Task: estimate the r²SCAN result for an O atom (bonded to 3 In; 3.32 Å from the defect) at an O vacancy (charge 0; the missing O was bonded to 2 In and 1 Ga; nearest metals Ga at 1.9 Å, In at 1.9 Å, In at 2.4 Å, Zn at 3.3 Å and Zn at 3.4 Å) in amorphous InGaZnO4 of low density (4.75 g/cm³) (remark: such values missed their lab check; a learned potential made the glass; the structure isn't a minimum in HSE06).
Answer: ¹⁷O quadrupolar coupling constant C_Q 5.30 MHz and asymmetry parameter η of the electric field gradient tensor 0.43